Crystal & Symmetry & Theory & Result \\
\hline
PbRb$_{2}$Br$_{3}$Cl & Immm & r2SCAN+rVV10 & occupied Br 4p band center relative to the valence band maximum -2.01 eV; chlorine 3p occupation number per atom 5.6; occupied Cl 3p band center relative to the valence band maximum -2.98 eV \\
KYHgSe3 & Cmcm & r2SCAN+rVV10 & occupied Se 4p band center relative to the valence band maximum -1.83 eV \\
ThCs$_{2}$Br$_{6}$ & P-3m1 & r2SCAN+rVV10 & occupied Br 4p band center relative to the valence band maximum -1.10 eV \\
WCuRbS$_{4}$ & P2$_{1}$/m & r2SCAN+rVV10 & occupied S 3p band center relative to the valence band maximum -2.88 eV \\